At the AM05 level, hexagonal In₃Pt₂PdTi₃ (space group P-6) (remark: doubtful: it includes the strain energy of another functional's geometry) shows an alloy formation enthalpy from the P-62m parent compounds TiPdIn and TiPtIn of 14.36 meV/atom.